Calculated properties

Task: estimate the HSE06+D3 result for Ga2PbBr6 (space group No. 146) (-3% (0001) biaxial strain).
Answer: calculated smallest direct gap 3.586 eV, energy relative to the unstrained cell 4.949 meV/atom and mean in-plane stress, positive in tension -0.724 GPa

In the lab, unstrained ZnO (P63mc) shows a band gap of 3.2 eV (300 K).
Q: What does HSE06 give for wurtzite ZnO (space group No. 186) (+1.6% (10-10) biaxial strain)?
A: The calculated smallest direct gap is 2.245 eV.